DFT results

| Compound | Symmetry | Method | Calculated band gap [eV] |
|---|---|---|---|
| FeAlO4 | I41md | r2SCAN meta-GGA | 0.00 |